According to harmonic transition-state theory on rev-vdW-DF2, the reaction Rh(C2H4)2(Cp)* → Rh(cyclo[CCHCHCHCH])(C2H4)2* + H* on Rh(111) precovered with 1.3 (Cp) per nm² (periodic surface cell of 1.57 square nanometres) (remark: this method missed its lab check on clean surfaces' barriers; any barrier to entering the layer is left out; may be too fast, as any rise to the separated fragments isn't counted) has a log10 of the reaction probability per collision from the gas (300 °C, if the layer doesn't block it) of 0.0.
According to harmonic transition-state theory on r²SCAN+rVV10//rev-vdW-DF2, the reaction C2H2* → CHC* + H* on Al/Ni-terminated NiAl(110) precovered with 3.2 I per nm² (0.94 nm² cell) (remark: the same calculation in rev-vdW-DF2 missed its lab check on clean surfaces' barriers; the barrier may be too high, as the path starts above the reactants' lowest state; any barrier to entering the layer is left out) has a log10 of the reaction probability per collision from the gas (300 °C, if the layer doesn't block it) of 0.0.